DFT results

r²SCAN+rVV10 gives orthorhombic PuAuTlTe3 (Cmcm) an electron effective mass along a of 5.8 m_0, a m_e* along c of 17 m_0 and a m_e* along b of 30 m_0.